Crystal, Case, Functional, Remark, Result
oxidative attack of aqueous HO2⁻ on the Ge–Sn bond of the GeH3–SnH3 cluster model of GeSn, "+3 explicit H2O, 1 M etchant, 1-step oxidation", ωB97M-V/SMD//B3LYP-D4, this method missed its lab check, "ΔE_el(separated reactants → reactant complex) -22.9 kJ/mol; electronic energy of the transition state relative to the separated reactants (Ge-O forms, Sn-O forms, Ge-Sn breaks, O-O breaks and H transfer) 55.6 kJ/mol; electronic energy change from the isolated reactants to the product complex -376.8 kJ/mol"
"Si(OH)3-GeH3 + H2O2 reaction in water (Si–Ge bond oxidation, cluster model of SiGe)", "extra explicit H2O: 3, etchant: 1 mol/L, reaction type: multistep oxidation", ωB97M-V/SMD//B3LYP-D4, this method missed its lab check, "ΔE_el(separated reactants → reactant complex) -43.7 kJ/mol; E_elec rel. to isolated reactants (TS1, Si-O formation/H transfer) 12.2 kJ/mol; electronic energy change on forming the intermediate adduct from the isolated reactants 7.5 kJ/mol; electronic energy of the second transition state relative to the separated reactants (Ge-O forms, Si-Ge breaks, O-O breaks and 2 H transfers) 31.6 kJ/mol; electronic energy change from the isolated reactants to the product complex -522.8 kJ/mol"
the aqueous cleavage of the Ge-Si bond of GeH(GeH3)(SiH3)-SiH3 (a cluster model of SiGe) by water, "3 further explicit waters, in pure water, direct path with no adduct", ωB97M-V/SMD//B3LYP-D4, this method missed its lab check, "ΔE_el(separated reactants → reactant complex) -23.6 kJ/mol; electronic energy of the first transition state relative to the separated reactants (Ge-O forms and Ge-Si breaks) 156.1 kJ/mol; E_el(INT, bond broken, new group on the center) − E_el(separated reactants) 149.1 kJ/mol; electronic energy of TS2 (2 H transfers) relative to the separated reactants 155.7 kJ/mol; electronic energy change from the isolated reactants to the product complex -6.4 kJ/mol"
"aqueous-phase Si–O bond cleavage by H2O, aided by H3PO4, in the SiO_xN_y model cluster Si(NH2)3-OSiH3", "associative attack at 1 molar etchant, with 3 more water molecules included explicitly", ωB97M-V/SMD//B3LYP-D4, this method missed its lab check, "ΔE_el(separated reactants → reactant complex) -69.3 kJ/mol; ΔE‡_el (separated reactants → TS1, Si-O bond formation) -64.2 kJ/mol; ΔE_elec of the first intermediate (adduct) vs. separated reactants -76.1 kJ/mol; electronic energy of TS2 (H transfer) relative to the separated reactants -64.6 kJ/mol; INT2 (adduct) electronic energy relative to infinitely separated reactants -78.0 kJ/mol; electronic energy of TS3 (2 H transfers) relative to the separated reactants -76.9 kJ/mol"
the aqueous cleavage of the Si-Si bond of Si(OH)F2-SiH3 (a cluster model of silicon) by HF2⁻, "3 further explicit waters, etchant at 1 mol/L, associative path", ωB97M-V/SMD//B3LYP-D4, this method missed its lab check, "ΔE_el(separated reactants → reactant complex) -37.2 kJ/mol; E_elec rel. to isolated reactants (TS1, Si-F formation/H transfer) -38.4 kJ/mol; ΔE_elec of the first intermediate (adduct) vs. separated reactants -72.8 kJ/mol; electronic energy of the second transition state relative to the separated reactants (Si-F forms and 3 H transfers) -25.1 kJ/mol; INT2 (adduct) electronic energy relative to infinitely separated reactants -88.2 kJ/mol; electronic energy of the third transition state relative to the separated reactants (Si-Si breaks) -20.1 kJ/mol"
hydrolysis of the Si–H bond of SiH3-H in water, "direct pathway with no adduct intermediate, in pure water, 3 extra water molecules treated explicitly", ωB97M-V/SMD//B3LYP-D4, this method missed its lab check, "ΔE_el(separated reactants → reactant complex) -11.3 kJ/mol; electronic energy of the transition state relative to the separated reactants (Si-O forms, Si-H breaks and 4 H transfers) 94.6 kJ/mol; electronic energy change from the isolated reactants to the product complex -51.8 kJ/mol"
aqueous cleavage of the Si-As bond of SiH2(OH)-AsH2 (a cluster model of arsenic-doped silicon) by F⁻, "associative attack at 1 molar etchant, with 3 more water molecules included explicitly", ωB97M-V/SMD//B3LYP-D4, this method missed its lab check, "ΔE_el(separated reactants → reactant complex) -43.2 kJ/mol; ΔE‡_el (separated reactants → TS1, Si-F bond formation) -28.5 kJ/mol; ΔE_elec of the first intermediate (adduct) vs. separated reactants -42.2 kJ/mol; relative electronic energy of TS2 (Si-As scission, separated reactants as zero) -35.9 kJ/mol; electronic energy of the post-cleavage intermediate Int2 (new ligand on the central atom) relative to the separated-reactant asymptote -42.9 kJ/mol; third-step (H transfer) transition-state electronic energy relative to the reactants at infinite separation -23.9 kJ/mol"
HF-assisted hydrolysis of the Si–F bond in Si(OSiH3)(OH)2–F (a cluster model of fluorinated SiO2) in aqueous solution, "associative attack at 1 molar etchant, with 3 more water molecules included explicitly", ωB97M-V/SMD//B3LYP-D4, this method missed its lab check, "ΔE_el(separated reactants → reactant complex) -44.4 kJ/mol; E_elec rel. to isolated reactants (TS1, Si-O formation/H transfer) -3.0 kJ/mol; electronic energy change on forming the intermediate adduct from the isolated reactants -20.3 kJ/mol; electronic energy of TS2 (Si-F bond cleavage and H transfer) relative to the separated reactants 2.1 kJ/mol; electronic energy change from the isolated reactants to the product complex -21.9 kJ/mol"